Calculated properties

formula; space group; case; method; remark; result
zb-ZnS(110), bare; -; "etch step (*Cl)(*SH)2ZnCl → the surface without it + ZnCl2(g) (ZnCl2 leaving; once the site has reacted with 2 HCl), lateral cell area of 1.22 nm²"; rev-vdW-DF2//r2SCAN+rVV10; "not checked against measurements; no saddle was found"; reaction barrier 0.95 eV
AlN; -; O_N–Zr_Al pair, charge 0, spin 1, about Cs symmetry, nucleus: O with 3 Al at 1.82 to 1.97 Å and 1 Zr at 2.21 Å, part of the defect, 2.21 Å from the atom with the most spin; DFT-HSE06; the ground state is unsure; "a_iso(¹⁷O) -17.3 MHz; anisotropic part b of the ¹⁷O hyperfine interaction (A∥ = a_iso + 2b) -3.79 MHz; C_Q(¹⁷O) 1.73 MHz; electric field gradient asymmetry parameter 0.57; net unpaired spin inside the atomic Voronoi polyhedron 0.122 electrons; PAW-sphere s spin population of the atom 0.004 electrons"
NNb; Fm-3m; [111] tensile test at a constant confining pressure of 8 GPa, other stresses relaxed, stress and strain measured from the hydrostatically compressed state; DFT-r2SCAN; in r2SCAN the structure is unstable, or nearly so, even before it's strained; "true tensile stress at 25% strain 60.2 GPa; true tensile stress at 27.5% strain 68.6 GPa; true tensile stress at 30% strain 76.1 GPa; true tensile stress at 32.5% strain 83.4 GPa; true tensile stress at 35% strain 90.2 GPa; true tensile stress at 37.5% strain 96.2 GPa"
clean InSb(110) surface; -; reaction GaCH3(g) → GaCH3* (adsorption of a growth species), 1.80 nm² slab cell; r2SCAN+rVV10; not checked against measurements; adsorption energy E(surface + adsorbate) − E(surface) − E(free adsorbate) -1.57 eV
SiO2 on diamond(111); -; "Si atom (bonded to 4 O at 1.60 to 1.62 Å; 4.4 Å into the amorphous SiO2 from the interface) in a stack"; HSE06 ΔSCF; "atoms' shifts narrowly missed their lab check; one small model of the interface; the frozen core made Si's shifts 12% too large in test molecules"; ΔBE(Si 2p) vs. the amorphous SiO2 interior mean -0.15 eV
amorphous 3:2:1 indium-gallium-zinc oxide; -; "In atom (bonded to 5 O; 3.02 Å from the defect) at interstitial H (charge +1; as a hydroxyl; nearest metals Ga at 2.2 Å, Ga at 2.4 Å, Zn at 2.5 Å, In at 3.0 Å and In at 3.0 Å)"; LAK on r2SCAN geometries; "such values missed their lab check, which had only other elements; a learned potential made the glass"; ¹¹⁵In quadrupolar coupling constant C_Q 237 MHz
Si; -; Au_Si–Ga_Si pair, charge +1, spin 1/2, about Cs symmetry, nucleus: Si with 3 Si at 2.34 to 2.36 Å and 1 Au at 2.42 Å, with the most spin; PBEsol on HSE06 geometries; -; net unpaired spin inside the atomic Voronoi polyhedron 0.161 electrons
bare GaN(10-10); -; ordered monolayer of the amine C8H19N (R-NH2 → RNH2*, R = octyl), 3.04 molecules per nm², 1 per cell; rev-vdW-DF2; "this kind of calculation missed its lab check; such changes were mostly too negative; protons moved, so the layer isn't quite the equation's product"; coating-induced vacuum level shift without band bending -0.76 eV